Simulation summary

Rb2TiAl2P4 [P42/mcm] by r²SCAN+rVV10 -> density 2.91 g/cm³, energy above competing phases 67 meV/atom, cohesive energy 3.92 eV/atom
CaYNi2H6 [Fm-3m] by PBEsol -> density 4.95 g/cm³, energy above competing phases 14 meV/atom, states at Fermi level 0.19 per eV per atom
ordered CaSn0.5Ge0.5O3 [R3] by r2SCAN -> density 4.90 g/cm³, energy above competing phases 67 meV/atom, cohesive energy 5.29 eV/atom
Au3Sn2Sb [P6_3/mmc] by r²SCAN+rVV10 -> density 11.47 g/cm³, energy above competing phases 22 meV/atom, cohesive energy 3.61 eV/atom, states at Fermi level 0.44 per eV per atom
zinc-blende HgSe by r²SCAN+rVV10 -> density 8.00 g/cm³, energy above competing phases 24 meV/atom, cohesive energy 1.95 eV/atom, states at Fermi level 0.01 per eV per atom [lab value: density = 8.24 g/cm³ (zincblende), cohesive energy = 80 kcal/mol]
Ra2ThAu6 [P6/mmm] by r2SCAN -> density 12.34 g/cm³, energy above competing phases 19 meV/atom, cohesive energy 3.99 eV/atom, states at Fermi level 0.65 per eV per atom
Y2S3 [C2/m] by r2SCAN -> density 3.48 g/cm³, energy above competing phases 36 meV/atom, cohesive energy 5.79 eV/atom [lab value: Y2S3 (P21/m): cohesive energy = 5.91 eV per atom (heats of formation); Y2S3 (monoclinic, P21/m): density = 3.87 g/cm³ (theoretical density)]
NaSrI2Br [Pnma] by r2SCAN -> density 4.19 g/cm³, energy above competing phases 28 meV/atom, cohesive energy 3.23 eV/atom
V3GeC [Cmcm] by r2SCAN -> density 6.63 g/cm³, energy above competing phases -5 meV/atom, cohesive energy 5.63 eV/atom, states at Fermi level 0.55 per eV per atom
WSiO4 [I4_1/amd] by r²SCAN+U -> density 7.23 g/cm³
Li2Al4Te7 [C2] by r2SCAN -> density 4.16 g/cm³, cohesive energy 3.31 eV/atom
Bi2FeCrO6 [R3] by r²SCAN+U -> density 8.42 g/cm³, energy above competing phases 20 meV/atom
TlCuO [Cmcm] by r²SCAN+U -> density 6.66 g/cm³, energy above competing phases 61 meV/atom
ScZrTc4 [P-3m1] by r2SCAN -> density 8.65 g/cm³, energy above competing phases 7 meV/atom, cohesive energy 6.13 eV/atom, states at Fermi level 0.97 per eV per atom
NaSrHgBi [P42/mmc] by r²SCAN+rVV10 -> density 7.14 g/cm³, energy above competing phases 20 meV/atom, cohesive energy 2.28 eV/atom
Cs2Au6Br [P-3] by optB86b-vdW -> density 9.31 g/cm³, states at Fermi level 0.20 per eV per atom